Hg2BeTe3 (Cmc21), (100) surface
functional: DFT (r2SCAN)
VBM depth below vacuum: 5.22 eV

wurtzite-derived MgGeN$_{2}$(100)
functional: r2SCAN+rVV10
VBM depth below vacuum: 5.01 eV

Li2Ta4O11 (R-3c), (10-14) surface
functional: DFT (r2SCAN)
VBM depth below vacuum: 5.92 eV

thortveitite (Sc2Si2O7) (C2/m), (110) surface
functional: DFT (r2SCAN)
VBM depth below vacuum: 7.48 eV

monoclinic Pb$_{3}$GeO$_{5}$(101) (P2$_{1}$, #4)
functional: DFT (r2SCAN)
VBM depth below vacuum: 5.52 eV

tetragonal Ba$_{2}$LaFe$_{3}$O$_{9}$(110) (P4/mmm, #123)
functional: DFT (r2SCAN)
VBM depth below vacuum: 4.88 eV

monoclinic LiBH$_{3}$(011) (P2$_{1}$/c, #14)
functional: r2SCAN+rVV10
VBM depth below vacuum: 6.43 eV

Mg2Mn3O8 (C2/m), (100) surface
functional: r2SCAN+U
VBM depth below vacuum: 5.70 eV

monoclinic K$_{2}$S$_{2}$O$_{7}$(100) (C2/c, #15)
functional: DFT (r2SCAN)
VBM depth below vacuum: 6.90 eV

Ga3AlN4 (Pmn21), (010) surface
functional: DFT (r2SCAN)
VBM depth below vacuum: 5.91 eV

GaTeCl (Pnnm), (010) surface
functional: r2SCAN+rVV10
VBM depth below vacuum: 6.78 eV

CaCu2O2 (I41/amd), (100) surface
functional: r2SCAN+rVV10
VBM depth below vacuum: 4.00 eV

defect chalcopyrite CdGa2S4 (I-4), (100) surface
functional: r2SCAN+rVV10
VBM depth below vacuum: 6.58 eV

MgMo3S4 (P-1), (010) surface
functional: DFT (r2SCAN)
VBM depth below vacuum: 4.89 eV

HfGeO4 (I41/a), (001) surface
functional: r2SCAN+rVV10
VBM depth below vacuum: 7.91 eV

Al2Se3 (Cc), (010) surface
functional: DFT (r2SCAN)
VBM depth below vacuum: 5.96 eV

MnCuTlS2(001) surface (I-4m2, #119)
functional: DFT (r2SCAN)
VBM depth below vacuum: 3.74 eV

KAsF6 (R-3), (11-20) surface
functional: DFT (r2SCAN)
VBM depth below vacuum: 10.05 eV

Ca3BiP (Pm-3m), (110) surface
functional: r2SCAN+rVV10
VBM depth below vacuum: 2.63 eV

orthorhombic Rb$_{2}$S$_{3}$(110) (Cmc2$_{1}$, #36)
functional: r2SCAN+rVV10
VBM depth below vacuum: 3.76 eV

scheelite-type ScVO$_{4}$(001) (I4$_{1}$/a, #88)
functional: DFT (r2SCAN)
VBM depth below vacuum: 8.12 eV

tetragonal NbSiO$_{4}$(100) (I4$_{1}$/amd, #141)
functional: DFT (r2SCAN)
VBM depth below vacuum: 4.29 eV

alpha-ScO(OH) (Pnma, #62), (100) surface
functional: r2SCAN+rVV10
VBM depth below vacuum: 7.21 eV

Cd2MnTe3 (P3m1), (11-20) surface
functional: r2SCAN+rVV10
VBM depth below vacuum: 5.61 eV

triclinic Ba$_{3}$(PSe$_{4}$)(PO$_{4}$) (P$\bar{1}$, #2), (001) surface
functional: DFT (r2SCAN)
VBM depth below vacuum: 5.20 eV

rhombohedral CaZrN$_{2}$(10$\bar{1}$4) (R$\bar{3}$m, #166)
functional: DFT (r2SCAN)
VBM depth below vacuum: 3.44 eV

tetragonal zircon BiVO$_{4}$(100)
functional: DFT (r2SCAN)
VBM depth below vacuum: 7.67 eV

Ga2Se3 (R-3c), (10-10) surface
functional: DFT (r2SCAN)
VBM depth below vacuum: 6.14 eV

BaGdCuTe3 (Cmcm), (130) surface
functional: DFT (r2SCAN)
VBM depth below vacuum: 4.26 eV

monoclinic Mg$_{2}$V$_{2}$O$_{7}$(110) (C2/m, #12)
functional: DFT (r2SCAN)
VBM depth below vacuum: 7.78 eV

trigonal Rb$_{2}$LiRuH$_{6}$(10$\bar{1}$0) (P$\bar{3}$m1, #164)
functional: DFT (r2SCAN)
VBM depth below vacuum: 3.07 eV

half-Heusler LiMgSb (F-43m), (110) surface
functional: DFT (r2SCAN)
VBM depth below vacuum: 4.60 eV